DFT results

LDA on r2SCAN+rVV10 geometries run on substrate-free ZrO2 film with a thickness of 8 cation layers, cut parallel to the (011) plane of the polar Pca21 crystal, polar axis c, at -3% biaxial strain, bare (remark: not checked against measurements; it may have no barrier to the lower form; only metastable) finished: electron potential energy in vacuum outside the positive polar surface minus that outside the negative one = -1.08 eV